DFT results

Ca2Cl3F (space group P42/mcm, #132) by DD-r²SCANH => minimum direct energy gap less the fundamental gap with the dielectric-dependent hybrid DD-r²SCANH 0.00 eV
RbCu2I3 (space group Cmcm) by r²SCAN => atomic volume 34.7 Å^3/atom
FeKO4Si (space group I-4, #82) by r²SCAN+U => maximum local magnetic moment 3.84 μ_B, saturation magnetisation μ_0M_s 0.00 T, ferromagnetic stabilization energy relative to the lowest competing magnetic order -10.3 meV per magnetic atom
As2FO10Ta3 (space group R3, #146) by r²SCAN+rVV10 => volumetric mass density 6.25 g cm⁻³, atomisation energy per atom 6.30 eV/atom
DyMg3 (space group Fm-3m) by PBE => volumetric mass density 3.99 g cm⁻³, E_compound − E_competing phases -15 meV/atom, N(EF) 0.52 per eV per atom
F3FeNe (space group Pm-3m, #221) by r²SCAN+U => volumetric mass density 3.78 g cm⁻³, E_compound − E_competing phases 23 meV/atom
O8Te3 (space group C2, #5) by r²SCAN => atomic volume 13.7 Å^3/atom
YAgSn (space group P63mc) by the RPA on formation and cohesion (on PBEsol's orbitals) => cohesive energy in the random-phase approximation 3.97 eV/atom